DFT results

With r²SCAN, we obtain for Zr substituting for Hf at the (101) twin boundary in monoclinic HfO₂ (Hf site at 3.4 Å from the boundary plane, net charge 0, 1 solute/0.82 nm²) (remark: not checked against measurements) a solute binding energy relative to a substitutional site in bulk HfO₂, negative if bound of -0.01 eV.